Simulation summary

formula & space group & functional & remark & highest-frequency Γ mode without LO–TO splitting [1/cm] \\
\hline
InTiPt6 & P4/mmm & SevenNet-0 (machine-learned potential) & without LO-TO splitting & 181 \\